Simulation summary

formula, space group, system, method, remark, result
a-InGaZnO (In:Ga:Zn = 4:1:1), -, "In atom (neighbours O at 2.04, 2.08, 2.15, 2.17 and 2.19 Å; nearest metal Ga at 2.99 Å; 4.38 Å from the defect) at an O vacancy holding one H (charge 0; as H on metal; the missing O was bonded to 2 In, 1 Ga and 1 Zn; nearest metals Zn at 1.9 Å, In at 1.9 Å, Zn at 2.7 Å, In at 2.7 Å and In at 3.5 Å)", HSE06 on r²SCAN geometries, a learned potential made the glass; it may ionize in a larger cell; this form is never the stable one in HSE06, l = 0 component of the spin population in the atom's PAW augmentation sphere 0.002 electrons; α minus β p-electron population in the atom's PAW sphere 0.001 electrons; d contribution to the atomic spin moment inside the PAW sphere 0.000 electrons
Nb, Im-3m, "free-standing 2.99 nm thick (100) film, 18 atomic layers", DFT (r2SCAN), not checked against measurements, energy per atom relative to the bulk crystal at 0 K 0.184 eV per atom; effective surface energy γ_eff at 0 K (excess energy per nominal area) 2.40 J/m^2
GaInO₄Zn, "R3m, #160", "Ti substitutional on Zn, ordered cell, defect charge +2, defect density 1e20 cm⁻³, scattering by free carriers not included", r²SCAN + T-matrix and Boltzmann transport, "this method missed its lab check on dopants that give free carriers; the defect's scattering is probably a little low; the real, disordered material conducts heat much less well", average inverse relaxation time for phonon-defect scattering at 0.5 THz (force-constant change ΔK only) 0.017 ns⁻¹; average inverse relaxation time for phonon-defect scattering at 1 THz (force-constant change ΔK only) 0.28 ns⁻¹; average inverse relaxation time for phonon-defect scattering at 1.5 THz (force-constant change ΔK only) 1.8 ns⁻¹; average inverse relaxation time for phonon-defect scattering at 2 THz (force-constant change ΔK only) 14 ns⁻¹; average inverse relaxation time for phonon-defect scattering at 3 THz (force-constant change ΔK only) 47 ns⁻¹; average inverse relaxation time for phonon-defect scattering at 4 THz (force-constant change ΔK only) 44 ns⁻¹
"m-HfO₂ (011) slab in vacuum (P21/c, 8 cation layers)", -, bare slab subjected to a biaxial strain of +3%, one-shot HSE06 on r²SCAN+rVV10 orbitals and geometries, not checked against measurements, "surface energy σ (mean of both faces, relative to the equally strained crystal) 1.5 J/m^2; energy relative to the unstrained bulk monoclinic (P21/c) phase 504.4 meV per cation; excess energy of the equally strained parent bulk over the zero-strain bulk monoclinic polymorph (P21/c) 51.1 meV per cation"
hydroxylated α-Al₂O₃(0001) surface with 15.3 bridging OH groups per nm², -, "adsorbed product of the step O-H* + AlMe3 → O-AlMe2* + CH4, 0.73 nm⁻² coverage", r²SCAN on r²SCAN+rVV10 geometries, the product may have lower forms, adsorbate-induced vacuum level shift relative to the adsorbate-free surface 0.88 eV
amorphous In-Ga-Zn oxide (In:Ga:Zn = 1:3:6), -, "Zn atom (bonded to 4 O at 1.89 to 2.05 Å), defect-free, quenched sample 3", LAK on r²SCAN geometries, such values missed their lab check; a learned potential made the glass, ⁶⁷Zn quadrupolar coupling constant C_Q 15.1 MHz
bare ruthenium(10-10), -, "reaction MoO2Cl2 → MoOCl2* + O*, lateral cell area: 0.92 nm²", RPBE//r²SCAN+rVV10, not checked against measurements; its electronic state is in doubt; r2SCAN+rVV10's magnetism here may be an artefact, "reaction energy with the products still adsorbed and the surface annealed, referenced to the separated reactants -1.86 eV"
CuH(acac) + AlH₂(acac) product channel of the gas-phase Cu(acac)2 + AlH₃ reaction, -, acac: acetylacetonate, ωB97X-D3(BJ), -, "transition-state entropy at 298 K and 1 bar (relative to the separated reactants, doublet path, step 2 of 2) -152.9 J/(mol K); zero-point contribution to the transition-state enthalpy (relative to the separated reactants, doublet path, step 2 of 2) 11.8 kJ/mol"
COOH* dissociation to CO₂* + H* at the (321) surface of molybdenum, -, -, optB88-vdW//rev-vdW-DF2, the same calculation in rev-vdW-DF2 missed its lab check, energy barrier for the surface reaction from the adsorbed initial state 0.63 eV
wurtzite AlN with Lu on 33.3% of the cation sites, -, "(0001) film at +3% biaxial strain, one quasi-random Al32Lu16N48 cell", r²SCAN+rVV10, -, ECN of Al 3.9; mean Al bond length 1.938 Å; ECN of Lu 4.2; mean Lu bond length 2.201 Å; ECN of N 3.6; mean N bond length 1.987 Å
the gas-phase dissociation AlMe2(SH)⁻ → AlMe(SH) + CH3⁻, -, -, ωB97M-V//ωB97X-D3(BJ), not checked against measurements, dissociation energy (T = 0 K) 3.62 eV
"SiO₂(101) (α-cristobalite, single SiOH: 4.9 nm⁻²)", -, "surface O atom (bonded to Si, and to Y of the adsorbate; level with the adsorbate-free surface's top heavy atom; one of 2 alike) beside the adsorbed product of the step Y-O-H* + HfCl4 → Y-O-HfCl3* + HCl (earlier: YCp3 binds at O-H and loses Cp as CpH, then H2O replaces the grafted group's Cp with OH, releasing CpH (twice)), 0.61 nm⁻² coverage", r²SCAN+rVV10, "one OH had gained or lost an atom beforehand, which the equation doesn't show; the product may have lower forms", O–Si bond length 1.58 Å; O–Y bond length to the adsorbate 2.10 Å
"Ge(100)-p(2×2) (clean, buckled dimers)", -, "O atom (bonded to Mo) of intact adsorbed MoO2Cl2, 0.78 nm⁻² coverage", r²SCAN+rVV10, -, "O–Mo bond length 1.67 Å; height along the surface normal, measured from the adsorbate-free slab's topmost heavy atom 2.5 Å"
gas-phase NH₂ elimination from WCl₃(NH₂)⁻ yielding WCl₃⁻, -, -, ωB97M-V//ωB97X-D3(BJ), not checked against measurements, dissociation energy (T = 0 K) 3.76 eV
Pt(111)/wz-Al₀.₆₇Sc₀.₃₃N(0001)/Pt(111) heterostructure under short-circuit conditions, -, "8 cation planes thick, ordered alloy with zigzag chains of the rarer cation, fcc Pt strained to fit the film, abrupt single-domain model, with 1/3 N added for each outermost cation at its top interface, polarized toward the top interface, planes counted from the interface that the polarization points away from", r²SCAN+rVV10, not checked against measurements, LDOS at EF (cation plane 7) 0.0026 per eV per cation; LDOS at EF (cation plane 8) 0.016 per eV per cation
ZnF₂ surface with (110) orientation, -, "ligand transfer F* + SiHCl(CH3)2 → Cl* + SiHF(CH3)2, which hands Cl to a top Zn atom (originally bonded to 5 F), lateral cell area of 1.65 nm²", r²SCAN+rVV10, -, bond distance of the new Cl–Zn bond in the final state 2.60 Å
CCHCHCCCO(ads) → CCHCHCC(ads) + CO(ads) on Rh(211), -, -, r²SCAN+rVV10//rev-vdW-DF2, not checked against measurements; the slab's lower magnetic state isn't used, reaction energy with each species adsorbed separately -1.20 eV
surface reaction HI* + O* → OH* + I* on the Al/Ir-terminated IrAl(110) surface, -, -, optB88-vdW//rev-vdW-DF2, the same calculation in rev-vdW-DF2 missed its lab check; the top lies below the separated reactants or products, activation energy relative to the separately adsorbed reactants -0.05 eV
YCo2B2, I4/mmm, -, DFT (r2SCAN), not checked against measurements, "Sh,closed/SFS (area ratio, closed hole pockets to total Fermi surface) 90 %; fraction of the total Fermi surface area in closed electron pockets 10 %"
gaseous IrO2⁺, -, "singlet, cation of: iridium dioxide", ωB97M-V//ωB97X-D3(BJ), -, ΔE_elec(triplet − singlet) 0.33 eV
reaction Sc(Cp)* → Sc(cyclo[CCHCHCHCH])* + H* on Al/Sc-terminated Al3Sc(111), -, -, harmonic transition-state theory on RPBE//rev-vdW-DF2, -, "log10 of the forward rate constant in s⁻¹ at 200 °C -0.2; log10 of the forward rate constant in s⁻¹ at 300 °C 2.0; log10 of the forward rate constant in s⁻¹ at 400 °C 3.6; log10(k_rev/s⁻¹) at 300 °C, per site at unit coverages 6.2"
bare tungsten(110), -, "reaction Hf(NEtMe)4 → Hf(NEtMe)3* + NEtMe* (Hf(NEtMe)4 = tetrakis(ethylmethylamido)hafnium) at a full inhibitor layer of acetic acid (bound by AcOH → C2H3O2* + ½ H2; 7.4 per nm²), lateral cell area: 1.48 nm²", r²SCAN+rVV10, "not checked against measurements; a surface atom is drawn up, over an unknown barrier; from a constrained structure, not a true saddle; the inhibitors move aside, over an unknown barrier", "ΔE‡ relative to the separated reactants 6.66 eV; ΔE‡ (from the adsorbed state) 7.35 eV; change in transition-state energy due to the inhibitor (inhibited − uninhibited, most favorable site on each) 9.93 eV"
"In-doped wurtzite AlN with In on 25% of cation sites, confined to alternate (0001) planes", -, "no applied stress or strain, modeled with an Al₃₆In₁₂N₄₈ cell", DFT (r2SCAN), -, "open-circuit LA velocity along c, vL^D 9.09 km s⁻¹"
ordered InAs₀.₂₅P₀.₇₅, "P-43m, #215", "Al interstitial, alloy with an ordered atomic arrangement", hybrid DFT (HSE06), a lower state may be missing; this method missed its lab check, trap level Et − Ev (+3/+2) 0.70 eV; trap depth Ec − Et (+3/+2) 0.45 eV; trap level Et − Ev (+2/+1) 1.04 eV; trap depth Ec − Et (+2/+1) 0.10 eV